Simulation summary

amorphous SiO2 with 2.1 OSiMe3 and 2.1 OH per nm², etch step (*O)3Si(OH) + HCl(g) → (*O)2SiCl(OH) + *OH (HCl breaking the Si-O back bond), at the Si that starts bonded to O at 1.61, O at 1.61, O at 1.62 and O at 1.65 Å, whose 1.65 Å bond breaks, 1.45 nm² cell by HSE06-D3(BJ)//r2SCAN+rVV10 with a ωB97M-V cluster correction (remark: r2SCAN+rVV10 missed its lab check on barriers; one patch of a glass that a learned potential made; one site of one small amorphous model; the reference surface relaxed to a lower form) → activation barrier (from the adsorbed state) 2.09 eV, transition-state energy (relative to the separated reactants) 1.78 eV, reverse barrier 0.28 eV, overall barrier (largest rise from any state to a later one) 2.09 eV
Si(100)-(2×1), with one H on each dimer atom, reaction Si-H* + HfCpCl3 → Si-Cl* + HfH(C5H5)Cl2 (HfCpCl3 = trichloro(cyclopentadienyl)hafnium), 1.18 nm² cell by HSE06-D3(BJ)//r2SCAN+rVV10 (remark: r2SCAN+rVV10 missed its lab check on barriers) → activation barrier (from the adsorbed state) 1.14 eV, transition-state energy (relative to the separated reactants) 0.47 eV